crystal & symmetry & case & theory & remark & result \\
\hline
gas-phase dissociative electron attachment e⁻ + Mg(NH2)(NEtMe) → Mg(NH2)⁻ + NEtMe & - & - & CCSD(T)//ωB97X-D3(BJ) & not checked against measurements & 0 K thermochemical threshold energy 1.97 eV \\
alpha-quartz SiO2 & P3221 & C on Si's site next to Ge on Si's site, charge +1, spin 1/2, about C1 symmetry, nucleus: Ge with 4 O at 1.71 to 1.82 Å, part of the defect, 4.14 Å from the atom with the most spin & DD-PBE0 on HSE06 geometries & the isotropic part lacks core polarization & a$_{iso}$(⁷³Ge) 0.06 MHz; anisotropic ⁷³Ge hyperfine coupling constant b (A∥ = a + 2b) -0.04 MHz \\